| Compound | Symmetry | Theory | Partial DOS of Er 5d states at EF per eV and Er atom | Partial DOS of Rh 4d states at EF per eV and Rh atom | Partial DOS of Si 3p states at EF per eV and Si atom |
|---|---|---|---|---|---|
| RhEr2Si3 | P6_3/mmc | r2SCAN meta-GGA | 0.33 | 0.27 | 0.14 |